First-principles data

Formula	Symmetry	Theory	Result
Sc₄Pt₃Ga	R3̄m, No. 166	optB86b-vdW	N(E) within ~0.4 eV of EF 0.660 states/eV per atom
YLu₂Sc₃Pd₆	Immm, No. 71	r2SCAN	N(E) within ~0.4 eV of EF 0.599 states/eV per atom; highest Γ-point phonon frequency of the simulation cell 220.3 1/cm; energy relative to the composition-weighted average of YScPd₂ and LuScPd₂ in their Fm3̄m forms 0.531 meV/atom